Calculated properties

formula	symmetry	functional	result
PdCuGa6	C2/m	r²SCAN	density 7.25 g/cm³
YbBr3	C2/m	r²SCAN+rVV10	hole mass (at 10° from a) 1.5 m_e; hole mass (along b) 1.9 m_e; hole mass (at 10° from the normal to the ab plane) 4.8 m_e
AgHg3As2Cl3	C2/c	r²SCAN+rVV10	mean Bader basin volume (Ag) 23.8 Å³; mean Bader basin volume (Hg) 25.7 Å³; mean Bader basin volume (As) 22.4 Å³; mean Bader basin volume (Cl) 28.4 Å³
Li2Mn5(PO4)4	P-1	r²SCAN+U	mean Bader basin volume (Li) 3.6 Å³; mean Bader basin volume (Mn) 11.1 Å³; mean Bader basin volume (P) 2.8 Å³; mean Bader basin volume (O) 15.9 Å³
Ta2AuC	R-3m	r²SCAN	plasma frequency 5.63 eV; rms Fermi velocity 6.19 ×10⁵ m/s; resistivity times mean free path 10.1 ×10⁻¹⁶ Ω m²; lowest plasma frequency 4.36 eV; highest plasma frequency 6.16 eV; resistivity times mean free path along best axis 8.31 ×10⁻¹⁶ Ω m²
Y6Pt5Ag	Immm	r²SCAN	reflectance (450 nm) 31 %; reflectance (550 nm) 43 %; reflectance (633 nm) 52 %; reflectance (650 nm) 54 %
C7H4AgBrO3	P21/c	r²SCAN+rVV10	electrons per atom (filled shells, Ag 4d) 9.9; band centre from the valence band top (filled shells, Ag 4d) -1.99 eV; electrons per atom (filled shells, H 1s) 0.6; band centre from the valence band top (filled shells, H 1s) -6.74 eV; electrons per atom (filled shells, C 2p) 2.6; band centre from the valence band top (filled shells, C 2p) -5.50 eV
C7H16N2O	P21212	r²SCAN + spin-orbit coupling	r2SCAN gap with the coupling 5.33 eV
Sr3P2	P-3m1	r²SCAN + spin-orbit coupling	valence spin splitting 0.00 meV; valence spin splitting coefficient α 0.00 eV Å; conduction spin splitting 0.00 meV; conduction spin splitting coefficient α 0.00 eV Å
AgBS2	R3c	r²SCAN	hole mass (in the ab plane) 2.4 m_e; hole mass (along c) 3.3 m_e
pyrochlore Yb2V2O7	-	HSE	sizes of the largest moments within atomic spheres (Yb) 0.97 μB; sizes of the largest moments within atomic spheres (V) 0.82 μB
SrLaSi4N7	P63mc	r²SCAN shifted to the HSE06 gap	refractive index at 589 nm (across c) 2.19; refractive index at 589 nm (along c) 2.20
PbInO(AsO4)	C2/c	r²SCAN	electron mass (at 10° from a) 0.81 m_e; electron mass (at 10° from the normal to the ab plane) 1.4 m_e; electron mass (along b) 1.8 m_e
Na3Ca2US6	C2/m	r²SCAN shifted to the HSE06 gap	refractive index at 589 nm (perpendicular to the ab plane) 2.16; refractive index at 589 nm (along b) 2.24; refractive index at 589 nm (along a) 2.24
TaV2W2	R-3m	r²SCAN	volume 15 Å³ per atom
LaScMgZn	P4mm	r²SCAN	reflectance (450 nm) 60 %; reflectance (550 nm) 62 %; reflectance (633 nm) 63 %; reflectance (650 nm) 63 %
Sr2MgPuO6	P21/c	r²SCAN	electron density of states mass 19 m_e; effective density of conduction states at 300 K 2e+21 per cm³; distance to the next conduction band 0.00 eV; hole density of states mass 28 m_e; effective density of valence states at 300 K 3.7e+21 per cm³; distance to the next valence band 0.00 eV
Zr5Cr	C2/m	r²SCAN	plasma frequency 3.03 eV; rms Fermi velocity 2.43 ×10⁵ m/s; resistivity times mean free path 14.1 ×10⁻¹⁶ Ω m²; lowest plasma frequency 2.32 eV; highest plasma frequency 3.87 eV; resistivity times mean free path along best axis 8.95 ×10⁻¹⁶ Ω m²
Mn2FeCo	F-43m	r²SCAN	interband ε2 (0.5 eV) 37; interband ε2 (0.75 eV) 38; interband ε2 (1 eV) 17; interband ε2 (1.25 eV) 13; interband ε2 (1.5 eV) 13; interband ε2 (2 eV) 23
3R-MoSeS	R3m	r²SCAN+rVV10	field gradient Vzz (S) -5.35 ×10²¹ V/m²; field gradient's asymmetry (S) 0.00; quadrupole coupling size (S) 8.97 MHz; highest NQR line (S) 4.48 MHz
Pd15Cu4Ag	P4/mmm	r²SCAN	reflectance (450 nm) 64 %; reflectance (550 nm) 66 %; reflectance (633 nm) 68 %; reflectance (650 nm) 69 %
LaAuZnIn	F-43m	r²SCAN	bulk modulus 75 GPa
Na2InSn2Cl7	Imm2	r²SCAN+rVV10	distance to the next valence band 0.16 eV
RhPt2Cu	I4/mmm	r²SCAN	colour CIELAB (L*) 89; colour CIELAB (a*) 0.00; colour CIELAB (b*) 3; colour CIELAB (C*) 3